Simulation summary

formula, system, method, remark, TS bond length of the scissile Ta-Cl bond [Å]
monoclinic HfO2(-111) hydroxylated to 2.3 terminal OH/nm² and 2.3 bridging OH/nm², "reaction O-TaCl4* + H2O → O-TaCl3(OH)* + HCl (co-reactant's ligand exchange; following O-H* + TaCl5 → O-TaCl4* + HCl; the grafted Ta is bonded to two O of the surface), 1.31 nm² cell", r²SCAN+rVV10, the reference surface relaxed to a lower form; the saddle covers only part of the step; the surface rearranged as it relaxed, 2.48